{"compound": "Hg3SSe2", "space_group": "P3m1", "method": "TPSS", "remark": "doubtful: it includes the strain energy of another functional's geometry", "E_f [eV atom⁻¹]": -0.14}